[r²SCAN] Nb4SiC2 (Cmcm): resistivity at 300 K of a square wire 8 nm wide in r2SCAN, with any correction for spin-orbit coupling = 65.8 μΩ cm, Drude lifetime of the electrons at 300 K in r2SCAN, with any correction for spin-orbit coupling = 10.8 fs, phonon-limited resistivity at 77 K by Ziman's formula in r2SCAN, with any correction for spin-orbit coupling = 5.76 μΩ cm, plasma energy in r2SCAN, with any correction for spin-orbit coupling = 3.01 eV, rise of the phonon-limited resistivity with temperature at 300 K in r2SCAN, with any correction for spin-orbit coupling = 0.407 % per K, ratio of the highest to the lowest resistivity by direction = 1.37
[r²SCAN] YMg3Rh (P2_1/m, No. 11): resistivity at 300 K of a square wire 8 nm wide in r2SCAN, with any correction for spin-orbit coupling = 37.4 μΩ cm, Drude lifetime of the electrons at 300 K in r2SCAN, with any correction for spin-orbit coupling = 16.7 fs, phonon-limited resistivity at 77 K by Ziman's formula in r2SCAN, with any correction for spin-orbit coupling = 3.38 μΩ cm, plasma energy in r2SCAN, with any correction for spin-orbit coupling = 3.80 eV, rise of the phonon-limited resistivity with temperature at 300 K = 0.361 % per K, ratio of the highest to the lowest resistivity by direction in r2SCAN, with any correction for spin-orbit coupling = 1.52
[r²SCAN] Ti5ON4 (Immm, No. 71): resistivity at 300 K of a square wire 8 nm wide in r2SCAN, with any correction for spin-orbit coupling = 31.1 μΩ cm, Drude lifetime of the electrons at 300 K in r2SCAN, with any correction for spin-orbit coupling = 3.1 fs, phonon-limited resistivity at 77 K by Ziman's formula = 3.22 μΩ cm, plasma energy in r2SCAN, with any correction for spin-orbit coupling = 7.24 eV, rise of the phonon-limited resistivity with temperature at 300 K in r2SCAN, with any correction for spin-orbit coupling = 0.401 % per K, ratio of the highest to the lowest resistivity by direction in r2SCAN, with any correction for spin-orbit coupling = 1.22
[r²SCAN] Sc2ZnSi2 (C2/m, No. 12): resistivity at 300 K of a square wire 8 nm wide in r2SCAN, with any correction for spin-orbit coupling = 71.0 μΩ cm, Drude lifetime of the electrons at 300 K in r2SCAN, with any correction for spin-orbit coupling = 12.2 fs, phonon-limited resistivity at 77 K by Ziman's formula = 5.96 μΩ cm, plasma energy in r2SCAN, with any correction for spin-orbit coupling = 2.67 eV, rise of the phonon-limited resistivity with temperature at 300 K in r2SCAN, with any correction for spin-orbit coupling = 0.394 % per K, ratio of the highest to the lowest resistivity by direction in r2SCAN, with any correction for spin-orbit coupling = 1.35
[r²SCAN] V5B6 (Cmmm, No. 65): resistivity at 300 K of a square wire 8 nm wide in r2SCAN, with any correction for spin-orbit coupling = 21.4 μΩ cm, Drude lifetime of the electrons at 300 K in r2SCAN, with any correction for spin-orbit coupling = 22.0 fs, phonon-limited resistivity at 77 K by Ziman's formula in r2SCAN, with any correction for spin-orbit coupling = 0.45 μΩ cm, plasma energy in r2SCAN, with any correction for spin-orbit coupling = 4.20 eV, rise of the phonon-limited resistivity with temperature at 300 K = 0.493 % per K, ratio of the highest to the lowest resistivity by direction in r2SCAN, with any correction for spin-orbit coupling = 1.47
[r²SCAN] Ni2AlSi3 (P-4m2, No. 115), spin-orbit: if heavy: resistivity at 300 K of a square wire 8 nm wide in r2SCAN, with any correction for spin-orbit coupling = 18.9 μΩ cm
[r²SCAN] Ti2InN (P63/mmc), spin-orbit: if heavy: resistivity at 300 K of a square wire 8 nm wide in r2SCAN, with any correction for spin-orbit coupling = 54.0 μΩ cm, product of density and phonon-limited resistivity at 300 K = 220.1 μΩ cm g/cm³
[r²SCAN] Ca3Ni3Al (Cmcm, No. 63): resistivity at 300 K of a square wire 8 nm wide in r2SCAN, with any correction for spin-orbit coupling = 21.0 μΩ cm, Drude lifetime of the electrons at 300 K in r2SCAN, with any correction for spin-orbit coupling = 21.4 fs, phonon-limited resistivity at 77 K by Ziman's formula = 3.36 μΩ cm, plasma energy in r2SCAN, with any correction for spin-orbit coupling = 3.29 eV, rise of the phonon-limited resistivity with temperature at 300 K in r2SCAN, with any correction for spin-orbit coupling = 0.362 % per K, ratio of the highest to the lowest resistivity by direction in r2SCAN, with any correction for spin-orbit coupling = 4.23
[r²SCAN] ScTcAl (Imma, No. 74): resistivity at 300 K of a square wire 8 nm wide in r2SCAN, with any correction for spin-orbit coupling = 29.3 μΩ cm, Drude lifetime of the electrons at 300 K in r2SCAN, with any correction for spin-orbit coupling = 8.4 fs, phonon-limited resistivity at 77 K by Ziman's formula in r2SCAN, with any correction for spin-orbit coupling = 3.53 μΩ cm, plasma energy in r2SCAN = 4.82 eV, rise of the phonon-limited resistivity with temperature at 300 K in r2SCAN, with any correction for spin-orbit coupling = 0.369 % per K, ratio of the highest to the lowest resistivity by direction in r2SCAN, with any correction for spin-orbit coupling = 1.30